DFT results

gas-phase dissociative ionization e⁻ + SiH2(nPr) → SiH2⁺ + nPr + 2 e⁻ by ωB97M-V//ωB97X-D3(BJ) (remark: not checked against measurements) => thermochemical threshold Eth(0 K) 11.54 eV